Calculated properties

Ga6 S1 Se2 Te3, atomically thin sheet, uniaxially strained by +3% along a shortest lattice vector by PBE → average distance from each atom to its closest neighbor 2.522 Å, distance between the outermost atomic planes 4.912 Å, shortest center-to-vertex distance in the Te coordination polyhedron 2.660 Å, maximum first-shell bond length around tellurium 2.675 Å, lateral strain ε_lat (in-plane) -0.569 %
O6 Sn2 Ti1 Zr1 [P4/mmm] by r²SCAN → reciprocal of the direction-averaged inverse hole effective mass 0.374 m_e
Hf1 Se1 Te1 [P-3m1] by r2SCAN+rVV10 → density of states within about 0.2 eV of the Fermi energy 0.147 states/eV per atom
Mo1 S5 Se1 W2 [Cm], under uniaxial strain of +2% in the [010] direction by PBE+D3(BJ) → maximum first-shell bond length around tungsten 2.537 Å, average transverse strain -0.431 %